Relaxed structures from a DFT study of Ge on Ga's site at the As core of the perfect 60° dislocation in GaAs (F-43m)

They can include metastable forms and reference structures, such as a clean host or a free molecule. Learned potentials proposed many of the starting structures, and made any amorphous part.

The defect in the dipole's cell (As288Ga287Ge, charge -1), relaxed in r2SCAN:
576
Lattice="18.9511 -19.7375 -0.8986 22.6495 19.7375 0.508 0 0 16.0337" pbc="T T T"
As 24.82 -0.431 -0.226
As 23.01 -3.708 0.015
Ga 18.326 -2.88 0
Ga 25.315 -2.868 0.017
Ga 23.179 -6.172 0.143
As 16.089 -3.752 0.088
As 20.678 -16.878 0.199
Ga 23.08 -16.064 0.166
As 23.217 -13.584 0.225
Ga 25.575 -12.766 0.247
As 25.616 -10.271 0.232
Ga 20.936 -9.46 0.222
As 20.874 -6.997 0.164
As 27.957 -6.909 0.209
Ga 16.264 -6.192 0.224
As 30.332 -3.425 0.19
Ga 16.14 -16.036 0.266
As 16.288 -13.581 0.326
Ga 18.596 -12.747 0.263
As 18.63 -10.289 0.267
Ga 27.958 -9.428 0.273
Ga 30.297 -5.981 0.275
Ga 14.072 -9.474 0.385
As 14.006 -7.052 0.388
Ga 11.623 -3.006 0.406
As 11.13 -0.628 0.375
As 11.787 -10.282 0.512
Ga 32.87 -2.731 0.497
Ga 9.463 -6.345 0.618
As 7.159 -7.057 0.727
As 9.436 -3.958 0.726
As 40.417 -0.446 0.664
As 33.504 -0.313 0.739
Ga 35.915 0.451 0.694
As 36.473 2.873 0.838
Ga 5.165 -2.873 0.86
As 5.712 -0.457 1.048
Ga 8.147 0.335 1.041
Ga 1.194 0.428 1.04
Ga 32.146 3.971 1.008
Ga 34.452 7.049 0.961
As 8.847 2.752 1.137
As 29.909 3.112 1.142
As 32.139 6.359 1.06
Ga 27.567 7.071 1.242
Ga 29.817 10.277 1.166
Ga 11.373 3.453 1.265
As 11.329 6.011 1.251
Ga 13.66 6.93 1.326
As 13.659 9.453 1.276
As 27.525 9.489 1.259
Ga 16.002 10.276 1.35
Ga 25.327 13.579 1.336
Ga 25.448 3.741 1.414
As 18.414 6.154 1.412
As 25.318 6.185 1.355
Ga 20.716 6.982 1.406
As 20.671 9.443 1.378
Ga 22.974 10.277 1.351
As 23.022 12.732 1.38
As 16.056 12.764 1.357
Ga 18.414 13.557 1.399
As 25.493 16.029 1.416
As 16.27 2.839 1.474
As 23.213 2.859 1.507
Ga 18.566 3.688 1.5
As 18.603 16.02 1.462
Ga 20.974 16.859 1.471
As 14.44 -0.534 1.554
Ga 16.672 0.389 1.674
Ga 23.615 0.421 1.735
As 21.359 -0.441 1.753
As 28.272 -0.353 1.776
As 19.512 -3.719 2.027
Ga 21.787 -2.882 1.988
As 26.598 -3.652 2.065
Ga 14.916 -2.923 2.072
Ga 28.942 -2.766 2.122
Ga 30.27 0.905 2.065
Ga 19.566 -16.034 2.211
Ga 22.063 -12.754 2.231
As 22.103 -10.282 2.226
Ga 24.429 -9.455 2.225
As 17.418 -7.014 2.229
As 24.387 -6.977 2.163
Ga 19.697 -6.175 2.161
Ga 26.712 -6.132 2.188
As 17.219 -16.887 2.255
As 19.727 -13.573 2.259
Ga 15.192 -12.727 2.345
As 29.121 -10.313 2.295
Ga 17.489 -9.461 2.277
As 31.471 -6.881 2.309
As 15.203 -10.292 2.375
Ga 12.865 -6.256 2.411
As 12.73 -3.844 2.393
Ga 10.64 -9.508 2.538
Ga 33.847 -6.118 2.456
As 34.004 -3.633 2.508
As 10.605 -7.109 2.594
Ga 36.438 -2.859 2.572
As 36.965 -0.43 2.687
Ga 39.352 0.419 2.676
Ga 6.071 -6.21 2.753
As 6.147 -3.781 2.85
Ga 8.448 -3.087 2.792
Ga 32.571 0.734 2.786
Ga 35.474 3.794 2.862
As 35.548 6.217 2.944
As 2.272 -0.423 3.038
As 33.181 3.087 2.98
As 9.034 -0.719 3.09
Ga 4.662 0.421 3.055
As 5.227 2.851 3.099
Ga 7.673 3.617 3.135
Ga 31.004 7.115 3.089
As 30.969 9.515 3.147
Ga 28.767 3.904 3.165
As 7.772 6.112 3.163
As 28.725 6.31 3.227
Ga 10.149 6.892 3.234
As 12.677 2.711 3.316
As 24.115 9.453 3.348
Ga 12.488 10.324 3.259
Ga 26.396 10.303 3.278
As 26.422 12.736 3.326
Ga 13.141 0.24 3.44
As 26.603 2.915 3.423
Ga 14.995 3.637 3.43
As 14.884 6.125 3.357
As 21.888 6.159 3.415
Ga 17.21 6.967 3.4
Ga 24.166 7.005 3.363
As 17.18 9.446 3.363
Ga 19.508 10.264 3.381
As 19.566 12.729 3.398
Ga 21.896 13.562 3.394
Ga 24.427 16.883 3.435
As 19.774 2.857 3.528
Ga 22.045 3.703 3.497
As 22.088 16.019 3.458
As 17.894 -0.446 3.727
Ga 20.154 0.409 3.718
Ga 27.041 0.5 3.727
As 24.82 -0.431 3.782
As 23.01 -3.708 4.022
Ga 18.325 -2.881 4.009
Ga 25.314 -2.867 4.024
As 16.086 -3.751 4.097
As 20.663 -16.869 4.216
Ga 23.049 -16.04 4.212
As 23.205 -13.569 4.244
As 25.611 -10.276 4.241
Ga 20.938 -9.464 4.231
As 20.875 -7 4.172
As 27.954 -6.917 4.216
Ga 16.263 -6.191 4.233
Ga 23.178 -6.172 4.151
As 30.328 -3.431 4.197
Ga 16.144 -16.037 4.275
As 16.289 -13.581 4.334
Ga 25.567 -12.771 4.263
Ga 18.598 -12.748 4.273
As 18.631 -10.29 4.275
Ga 27.955 -9.438 4.28
Ga 30.294 -5.988 4.281
Ga 14.072 -9.474 4.395
As 14.006 -7.051 4.4
Ga 11.631 -3.015 4.426
As 11.124 -0.64 4.391
As 11.786 -10.278 4.521
Ga 32.863 -2.735 4.503
Ga 9.47 -6.36 4.632
As 7.16 -7.052 4.733
As 40.426 -0.44 4.669
As 33.497 -0.315 4.747
Ga 35.909 0.451 4.7
As 9.455 -3.977 4.759
As 36.475 2.871 4.845
Ga 5.161 -2.864 4.881
Ga 32.147 3.97 5.016
Ga 34.452 7.052 4.97
As 5.705 -0.449 5.074
Ga 8.134 0.332 5.086
Ga 1.206 0.433 5.051
As 32.141 6.358 5.068
As 8.834 2.745 5.153
As 29.91 3.111 5.151
Ga 27.568 7.074 5.249
Ga 29.817 10.28 5.172
Ga 11.364 3.451 5.283
As 11.322 6.006 5.262
Ga 13.656 6.925 5.338
As 13.658 9.449 5.284
As 27.526 9.492 5.266
Ga 25.327 13.584 5.347
Ga 25.451 3.742 5.422
As 18.409 6.152 5.418
As 25.32 6.186 5.362
Ga 20.714 6.982 5.413
As 20.669 9.443 5.385
Ga 16.001 10.273 5.358
Ga 22.974 10.279 5.359
As 23.023 12.734 5.388
As 16.058 12.763 5.363
Ga 18.418 13.558 5.405
As 25.492 16.034 5.427
As 16.257 2.836 5.478
As 23.218 2.86 5.515
Ga 18.558 3.686 5.504
As 18.612 16.022 5.466
Ga 20.989 16.862 5.472
As 14.434 -0.539 5.57
Ga 16.666 0.386 5.684
Ga 23.617 0.421 5.744
As 21.361 -0.441 5.763
As 28.273 -0.353 5.783
As 19.513 -3.719 6.035
Ga 21.788 -2.883 5.996
As 26.598 -3.652 6.071
Ga 14.918 -2.925 6.087
Ga 28.942 -2.765 6.13
Ga 30.27 0.906 6.078
Ga 19.565 -16.034 6.237
As 22.102 -10.28 6.24
Ga 24.429 -9.454 6.235
As 17.418 -7.014 6.238
As 24.387 -6.976 6.17
Ga 19.698 -6.175 6.168
Ga 26.712 -6.131 6.194
As 17.218 -16.887 6.267
As 19.726 -13.573 6.272
Ga 22.061 -12.752 6.257
As 29.12 -10.313 6.304
Ga 17.49 -9.461 6.285
As 31.47 -6.881 6.315
Ga 15.193 -12.728 6.353
As 15.204 -10.293 6.383
Ga 12.863 -6.256 6.423
As 12.732 -3.844 6.415
Ga 33.846 -6.119 6.461
As 34.002 -3.633 6.511
Ga 10.64 -9.508 6.551
As 10.605 -7.109 6.615
Ga 36.437 -2.86 6.573
As 36.963 -0.43 6.69
Ga 39.347 0.42 6.679
Ga 6.07 -6.211 6.761
Ga 8.449 -3.088 6.813
Ga 32.572 0.735 6.796
As 6.148 -3.782 6.861
Ga 35.474 3.794 6.868
As 33.182 3.088 6.988
As 35.549 6.217 6.951
As 9.028 -0.718 7.131
As 2.266 -0.424 7.052
Ga 4.653 0.423 7.083
As 5.225 2.85 7.117
Ga 31.004 7.114 7.095
Ga 7.672 3.614 7.16
Ga 28.767 3.903 7.173
As 7.771 6.111 7.176
As 28.725 6.309 7.234
Ga 10.148 6.892 7.248
As 30.969 9.514 7.152
As 12.674 2.709 7.328
Ga 12.487 10.324 7.267
Ga 26.396 10.302 7.285
As 26.422 12.736 7.335
As 26.603 2.914 7.432
Ga 14.993 3.637 7.439
As 14.883 6.125 7.367
As 21.888 6.159 7.421
Ga 17.209 6.967 7.409
Ga 24.166 7.005 7.37
As 17.179 9.445 7.371
As 24.114 9.453 7.356
Ga 19.507 10.263 7.389
As 19.565 12.729 7.406
Ga 21.894 13.561 7.401
Ga 24.422 16.883 7.447
Ga 13.135 0.237 7.46
As 19.774 2.858 7.53
Ga 22.045 3.703 7.502
As 22.085 16.018 7.466
As 17.892 -0.445 7.736
Ga 20.153 0.41 7.726
Ga 27.042 0.498 7.735
As 24.822 -0.432 7.791
As 23.01 -3.709 8.03
Ga 18.328 -2.88 8.017
Ga 25.315 -2.869 8.032
As 16.091 -3.749 8.108
As 20.676 -16.879 8.232
As 25.615 -10.27 8.248
Ga 20.936 -9.46 8.241
As 20.874 -6.997 8.181
As 27.957 -6.908 8.221
Ga 16.264 -6.191 8.243
Ga 23.179 -6.172 8.159
As 30.332 -3.425 8.204
Ga 23.076 -16.06 8.255
Ga 16.14 -16.037 8.284
As 16.288 -13.582 8.343
As 23.214 -13.581 8.261
Ga 25.572 -12.765 8.278
Ga 18.595 -12.747 8.284
As 18.63 -10.289 8.284
Ga 27.957 -9.426 8.287
Ga 30.297 -5.98 8.287
Ga 14.073 -9.476 8.403
As 14.008 -7.054 8.408
Ga 11.618 -3.015 8.446
As 11.12 -0.638 8.428
As 11.788 -10.283 8.529
Ga 32.87 -2.731 8.511
Ga 9.462 -6.346 8.649
As 7.158 -7.061 8.738
As 40.408 -0.447 8.672
Ga 35.916 0.451 8.708
As 9.434 -3.961 8.797
As 33.504 -0.313 8.755
Ga 5.157 -2.872 8.896
As 36.473 2.872 8.853
Ga 32.147 3.971 9.024
Ga 34.452 7.049 8.977
As 5.696 -0.457 9.091
Ga 8.132 0.33 9.135
Ga 1.181 0.428 9.059
As 32.139 6.359 9.077
As 8.845 2.746 9.172
As 29.91 3.112 9.16
Ga 29.817 10.274 9.177
Ga 11.375 3.456 9.302
As 11.327 6.012 9.273
Ga 13.66 6.93 9.35
Ga 27.567 7.07 9.256
As 13.659 9.453 9.292
As 27.524 9.487 9.272
Ga 25.448 3.74 9.43
As 18.413 6.154 9.425
As 25.318 6.184 9.369
Ga 20.716 6.982 9.42
As 20.67 9.442 9.392
Ga 16.001 10.275 9.366
Ga 22.973 10.276 9.367
As 23.02 12.731 9.395
As 16.055 12.763 9.369
Ga 18.413 13.556 9.411
Ga 25.324 13.579 9.357
As 25.487 16.028 9.435
As 16.269 2.842 9.481
As 23.214 2.859 9.523
Ga 18.566 3.687 9.508
As 18.6 16.019 9.47
Ga 20.97 16.858 9.475
As 14.43 -0.529 9.585
Ga 16.666 0.391 9.693
As 21.361 -0.441 9.77
As 28.274 -0.353 9.792
Ga 23.616 0.42 9.751
As 19.514 -3.718 10.044
Ga 21.789 -2.882 10.005
As 26.6 -3.651 10.081
Ga 14.919 -2.919 10.094
Ga 28.944 -2.766 10.138
Ga 30.271 0.906 10.083
Ga 19.563 -16.036 10.239
As 22.103 -10.278 10.247
Ga 24.43 -9.453 10.242
As 17.419 -7.014 10.246
As 24.389 -6.975 10.179
Ga 19.698 -6.174 10.177
Ga 26.714 -6.131 10.203
As 17.217 -16.887 10.274
As 19.727 -13.573 10.28
Ga 22.062 -12.748 10.261
As 29.128 -10.291 10.308
Ga 17.489 -9.461 10.294
As 31.475 -6.868 10.322
Ga 15.192 -12.729 10.362
As 15.204 -10.294 10.392
Ga 12.866 -6.259 10.431
As 12.739 -3.848 10.418
Ga 33.853 -6.11 10.469
As 34.008 -3.628 10.522
Ga 10.64 -9.513 10.556
As 10.608 -7.115 10.618
Ga 36.443 -2.857 10.585
As 36.967 -0.428 10.702
Ga 39.353 0.419 10.691
Ga 6.064 -6.227 10.762
Ga 32.573 0.734 10.803
As 6.114 -3.81 10.88
Ga 8.401 -3.057 10.856
Ga 35.473 3.793 10.878
As 33.18 3.088 10.997
As 35.548 6.215 10.96
As 2.239 -0.436 11.051
Ga 4.625 0.381 11.105
As 5.276 2.814 11.148
Ga 31.003 7.116 11.105
As 8.956 -0.677 11.23
Ga 7.751 3.632 11.214
Ga 28.766 3.904 11.182
As 7.79 6.128 11.184
As 28.724 6.31 11.243
As 30.967 9.515 11.162
As 12.702 2.744 11.343
Ga 10.165 6.923 11.255
Ga 12.496 10.343 11.273
Ga 26.391 10.292 11.291
As 26.412 12.721 11.343
As 26.602 2.915 11.44
Ga 15.009 3.649 11.439
As 14.895 6.14 11.377
As 21.884 6.155 11.43
Ga 17.215 6.973 11.414
Ga 24.162 6.999 11.377
As 24.109 9.444 11.364
As 17.182 9.451 11.379
Ga 19.507 10.263 11.395
As 19.56 12.728 11.412
Ga 21.886 13.555 11.407
Ga 24.396 16.872 11.446
Ga 13.109 0.261 11.461
As 19.769 2.857 11.541
Ga 22.041 3.7 11.512
As 22.064 16.013 11.467
As 17.894 -0.445 11.742
Ga 20.154 0.41 11.733
Ga 27.042 0.5 11.744
As 24.821 -0.431 11.799
As 23.011 -3.708 12.039
Ga 18.328 -2.88 12.026
Ga 25.316 -2.868 12.041
As 16.091 -3.751 12.114
As 20.675 -16.874 12.233
Ga 23.073 -16.055 12.23
Ga 20.936 -9.459 12.248
As 20.875 -6.996 12.189
As 27.957 -6.909 12.233
Ga 23.18 -6.172 12.168
As 30.331 -3.426 12.215
Ga 16.139 -16.038 12.292
As 23.215 -13.577 12.261
Ga 25.576 -12.763 12.28
Ga 18.595 -12.748 12.291
As 18.631 -10.29 12.292
As 25.615 -10.269 12.257
Ga 27.959 -9.428 12.297
Ga 16.265 -6.191 12.25
Ga 30.298 -5.981 12.298
As 16.287 -13.583 12.352
Ga 14.072 -9.477 12.412
As 14.009 -7.055 12.417
Ga 11.624 -2.992 12.432
As 11.099 -0.618 12.449
As 11.786 -10.282 12.538
Ga 32.87 -2.732 12.52
Ga 9.463 -6.359 12.648
As 7.154 -7.056 12.749
As 40.421 -0.44 12.688
Ga 35.914 0.449 12.718
As 9.457 -3.976 12.777
As 33.501 -0.313 12.764
Ga 4.979 -3.005 12.887
As 36.472 2.871 12.862
Ga 32.146 3.971 13.033
Ga 34.451 7.049 12.986
As 5.553 -0.685 13.055
Ga 1.197 0.43 13.07
As 32.138 6.359 13.085
Ge 7.87 0.524 13.157
As 9.06 2.833 13.177
As 29.909 3.111 13.168
Ga 29.815 10.278 13.189
Ga 11.451 3.606 13.306
As 11.395 6.12 13.276
Ga 27.566 7.072 13.266
As 13.688 9.506 13.299
As 27.523 9.489 13.282
Ga 25.448 3.741 13.439
As 18.404 6.147 13.435
As 25.317 6.185 13.379
Ga 13.701 7.003 13.356
Ga 20.706 6.968 13.43
As 20.652 9.424 13.402
Ga 22.951 10.245 13.377
Ga 16.023 10.307 13.375
As 22.976 12.688 13.405
As 16.071 12.787 13.38
Ga 25.27 13.505 13.364
Ga 18.426 13.57 13.422
As 25.359 15.927 13.443
As 16.257 2.84 13.496
As 23.213 2.859 13.532
Ga 18.555 3.682 13.521
As 18.614 16.031 13.484
Ga 20.986 16.865 13.49
As 14.434 -0.539 13.574
Ga 16.663 0.389 13.695
As 21.36 -0.441 13.779
As 28.273 -0.352 13.801
Ga 23.616 0.421 13.76
Ga 21.789 -2.882 14.014
As 19.514 -3.718 14.052
As 26.599 -3.651 14.09
Ga 14.918 -2.923 14.1
Ga 28.944 -2.765 14.148
Ga 30.27 0.907 14.096
Ga 19.563 -16.035 14.243
As 24.389 -6.975 14.188
Ga 19.698 -6.174 14.186
Ga 26.714 -6.131 14.213
As 17.217 -16.887 14.283
As 19.727 -13.573 14.286
Ga 22.062 -12.748 14.263
As 22.103 -10.277 14.254
As 29.128 -10.293 14.323
Ga 17.489 -9.461 14.301
Ga 24.43 -9.452 14.252
As 17.42 -7.014 14.254
As 31.475 -6.869 14.335
Ga 15.192 -12.729 14.37
As 15.204 -10.294 14.4
Ga 12.862 -6.254 14.435
As 12.732 -3.841 14.415
Ga 33.853 -6.11 14.481
As 34.008 -3.627 14.533
Ga 10.639 -9.512 14.565
As 10.605 -7.113 14.624
Ga 36.444 -2.857 14.596
As 36.967 -0.428 14.712
Ga 39.353 0.419 14.702
Ga 6.071 -6.215 14.783
Ga 8.423 -3.044 14.793
Ga 32.573 0.734 14.813
As 6.128 -3.792 14.853
Ga 35.473 3.793 14.887
Ga 4.651 0.37 15.044
As 33.18 3.088 15.005
As 35.548 6.216 14.969
As 9.05 -0.671 15.061
As 2.254 -0.439 15.067
As 5.282 2.808 15.098
Ga 7.751 3.634 15.118
Ga 31.002 7.116 15.113
Ga 28.766 3.904 15.19
As 7.792 6.127 15.186
As 30.967 9.516 15.171
As 12.706 2.738 15.337
As 28.723 6.31 15.252
Ga 10.167 6.92 15.258
Ga 12.496 10.341 15.285
Ga 26.394 10.296 15.305
As 26.419 12.726 15.35
As 26.602 2.915 15.449
As 14.896 6.14 15.382
As 21.885 6.156 15.44
Ga 17.216 6.973 15.429
Ga 24.163 7.001 15.389
As 24.111 9.447 15.373
As 17.183 9.452 15.388
Ga 19.507 10.263 15.409
As 19.56 12.728 15.426
Ga 21.886 13.555 15.423
Ga 13.144 0.258 15.457
Ga 15.008 3.649 15.468
Ga 22.041 3.701 15.521
As 22.065 16.012 15.491
Ga 24.396 16.871 15.472
As 19.769 2.857 15.55
As 17.893 -0.446 15.748
Ga 20.152 0.409 15.741
Ga 27.041 0.499 15.753
